Simulation summary

Formula, Case, Functional, Remark, Result
N-decorated O vacancy near the interface of amorphous SiO2 on amorphous InGaZnO4, 1.6 Å into the a-SiO2 from interface 1, HISS, one site in one model; a nearby site is lower; a lower state of another sort isn't counted; not checked against measurements, "energy released on binding a free N atom, with the defect in charge state +1 both before and after 5.15 eV"
N-decorated O vacancy near the interface of amorphous Al2O3 on amorphous In3GaZn2O8, 0.4 Å into the a-In3GaZn2O8 from interface 1, hybrid DFT (HSE06), one site in one model; a lower structure may be missing; not checked against measurements, "nitrogen binding energy (positive when bound, relative to the free atom) for a midgap Fermi level in amorphous In3GaZn2O8 0.04 eV; detachment energy of nitrogen as a free atom when the Fermi level lies at the conduction band edge of amorphous In3GaZn2O8 2.31 eV"
N-decorated O vacancy near the interface of amorphous Al2O3 on amorphous InGaZnO4, 2.0 Å into the a-Al2O3 from interface 2, hybrid DFT (HSE06), one site in one model; its depth differs with its charge; not checked against measurements, "energy released on binding a free N atom, with the defect in charge state +1 both before and after 4.59 eV"
N-decorated O vacancy near the interface of amorphous HfO2 on amorphous InGa3Zn2O8, 0.1 Å into the a-HfO2 from interface 2, hybrid DFT (HSE06), one site in one model; the defect moves or rebonds away from this site; a lower structure may be missing; includes a wider rearrangement of the stack; not checked against measurements, "energy released on binding a free N atom, with the defect in charge state +2 both before and after 1.73 eV"
N-decorated O vacancy near the interface of amorphous Al2O3 on amorphous InGaZn4O7, 2.2 Å into the a-InGaZn4O7 from interface 1, HISS, one site in one model; a lower structure may be missing; the passivant doesn't stay bonded at the defect; includes a wider rearrangement of the stack; not checked against measurements, "N binding energy with EF at the valence band edge of a-InGaZn4O7 (free-atom reference, positive = bound) 5.49 eV"
N-decorated O vacancy near the interface of amorphous Al2O3 on amorphous SiO2, 0.6 Å into the a-Al2O3 from interface 1, HISS, one site in one model; a lower structure may be missing; an unsure charge correction; not checked against measurements, "energy released on binding a free N atom, with the defect in charge state +2 both before and after 2.27 eV; N binding energy with EF at the valence band edge of a-Al2O3 (free-atom reference, positive = bound) 2.27 eV"
O vacancy with added N near the interface of monoclinic HfO2(001) on amorphous SiO2, "defect depth 0.2 Å from interface 1, host m-HfO2", hybrid DFT (HSE06), one site in one model; includes a wider rearrangement of the stack; not checked against measurements, "energy released on binding a free N atom, with the defect in charge state +1 both before and after 5.74 eV"
N-decorated O vacancy near the interface of amorphous Al2O3 on amorphous InGa3Zn2O8, 0.4 Å into the a-Al2O3 from interface 2, HISS, one site in one model; includes a wider rearrangement of the stack; not checked against measurements, "energy released on binding a free N atom, with the defect in charge state +1 both before and after 5.86 eV"
an O vacancy with added N near the interface of amorphous Al2O3 on bixbyite In2O3(001), 0.0 Å into the bixbyite In2O3 from interface 1, HISS, one site in one model; not checked against measurements, "energy released on binding a free N atom, with the defect in charge state 0 both before and after 4.36 eV; N removal energy referenced to the free atom at EF = Ev + Eg of bixbyite In2O3 (positive if bound) 5.06 eV"
N-decorated O vacancy near the interface of amorphous HfO2 on amorphous In2O3, 5.4 Å into the a-HfO2 from interface 1, HISS, one site in one model; a nearby site is lower; a lower state of another sort isn't counted; a lower structure may be missing; the defect moves or rebonds away from this site; an unsure charge correction; not checked against measurements, "N binding energy with EF at the valence band edge of a-In2O3 (free-atom reference, positive = bound) 7.36 eV; nitrogen binding energy (positive when bound, relative to the free atom) for a midgap Fermi level in amorphous In2O3 4.40 eV"
an O vacancy with added N near the interface of amorphous HfO2 on amorphous InGaZn4O7, 6.7 Å into the amorphous InGaZn4O7 from interface 1, hybrid DFT (HSE06), one site in one model; a lower structure may be missing; includes a wider rearrangement of the stack; not checked against measurements, "energy released on binding a free N atom, with the defect in charge state +2 both before and after 1.44 eV; N binding energy with EF at the valence band edge of a-InGaZn4O7 (free-atom reference, positive = bound) 2.68 eV; nitrogen binding energy (positive when bound, relative to the free atom) for a midgap Fermi level in amorphous InGaZn4O7 1.45 eV"
N-decorated O vacancy near the interface of amorphous HfO2 on amorphous In3GaZn2O8, 2.9 Å into the a-In3GaZn2O8 from interface 1, HISS, one site in one model; includes a wider rearrangement of the stack; a lower structure may be missing; not checked against measurements, "energy released on binding a free N atom, with the defect in charge state +2 both before and after 1.49 eV; nitrogen binding energy (positive when bound, relative to the free atom) for a midgap Fermi level in amorphous In3GaZn2O8 1.62 eV"